Calculated properties

When polar orthorhombic (Pca21) ZrO2 with Y on 6.25% of the cation sites and Ta on 6.25% of the cation sites ((001) film at -2% biaxial strain, one quasi-random Zr28Y2Ta2O64 cell) is calculated with HSE06 on r²SCAN+rVV10 geometries (remark: not checked against measurements), the theoretical electronic band gap (counting any defect levels) is 5.28 eV.
When yttrium- and fluorine-doped tetragonal ZrO₂ (space group P42/nmc) with Y on 6.25% of the cation sites and F on 3.12% of the anion sites (zero stress, one Zr₃₀Y₂O₆₂F₂ special quasirandom structure (SQS)) is calculated with HSE06 on r²SCAN+rVV10 geometries (remark: not checked against measurements), the theoretical electronic band gap (counting any defect levels) is 5.73 eV.
When In-substituted wurtzite AlN (16.7% cation-site substitution) ((0001) layer biaxially strained by 0%, one Al₄₀In₈N₄₈ quasirandom cell, no configurational averaging) is calculated with HSE06 on r²SCAN+rVV10 geometries (remark: this method missed its lab check), the theoretical electronic band gap (counting any defect levels) is 4.20 eV.
When anatase TiO2 with 1 Be for Ti and 1 W for Ti in 8 formula units (lowest arrangement found, stress-free, space group P1) is calculated with DD-PBE0 on r²SCAN+rVV10 geometries (remark: not checked against measurements), the theoretical electronic band gap is 3.67 eV.
When the rutile modification of TiO₂ (-3% biaxially strained (111) film, Cm structure) is calculated with HSE06 on r²SCAN+rVV10 geometries (remark: not checked against measurements), the theoretical electronic band gap is 3.46 eV.
We ran DD-PBE0 on r²SCAN+rVV10 geometries on a rock-salt MgO supercell with 2 of its 16 Mg atoms replaced by Be (SG Cm, 1 SQS cell, unstressed) (remark: not checked against measurements) and found that its theoretical electronic band gap is 7.84 eV.
We ran HSE06 on r²SCAN+rVV10 geometries on multilayer MoS₂ with 4 layers in AbA/BcB/CaC/BcB registry (stacking sequence read from the bottom up, capital letters denote anions) (remark: not checked against measurements) and found that its theoretical electronic band gap is 1.49 eV.
We ran HSE06 on r²SCAN+rVV10 geometries on antipolar o-ZrO₂ (Pbca) with 12.5% B cation substitution compensated by 3.12% vacancies on the O sublattice (zero stress, one Zr₂₈B₄O₆₂ special quasirandom structure (SQS)) (remark: not checked against measurements) and found that its theoretical electronic band gap (counting any defect levels) is 5.12 eV.
When non-polar orthorhombic (Pbcn) HfO2 with La on 6.25% of the cation sites and F on 3.12% of the anion sites (stress-free, one quasi-random Hf30La2O62F2 cell) is calculated with HSE06 on r²SCAN+rVV10 geometries (remark: not checked against measurements), the theoretical electronic band gap (counting any defect levels) is 6.50 eV.
When Gd,Si-codoped polar orthorhombic (Pca2_1) Hf₀.₅Zr₀.₅O₂ with Gd on 12.5% and Si on 6.25% of the cation sites and compensating vacancies on 3.12% of the O sites (zero stress, one Hf₁₃Zr₁₃Gd₄Si₂O₆₂ special quasirandom structure (SQS)) is calculated with r2SCAN (remark: not checked against measurements; a more distorted form of the stress-free polar phase is lower; 4f levels left out), the theoretical electronic band gap (counting any defect levels) is 4.35 eV.
When zinc blende GaN with Mg on 4.17% of the cation sites and Zr on 4.17% of the cation sites (stress-free, one quasi-random Ga44Mg2Zr2N48 cell) is calculated with r²SCAN+rVV10 (remark: the same calculation in HSE06 missed its lab check), the theoretical electronic band gap (counting any defect levels) is 1.94 eV.
When Cr-doped polar orthorhombic Hf₀.₅Zr₀.₅O₂ (Pca2₁) with Cr on 6.25% of cation sites and charge-compensating vacancies on 1.56% of O sites (zero stress, one Hf₁₅Zr₁₅Cr₂O₆₃ SQS supercell, coherent switching path through the t-phase) is calculated with HSE06 on r²SCAN+rVV10 geometries (remark: the tetragonal structure is distorted), the theoretical electronic band gap (at the transition state) is 3.75 eV.